crystal & space group & functional & NN Nb–N separation [Å] & NN Nb–O separation [Å] & NN Y–N separation [Å] \\
\hline
YNbON$_{2}$ & Pmc2$_{1}$, No. 26 & r²SCAN & 1.89 & 2.06 & 2.31 \\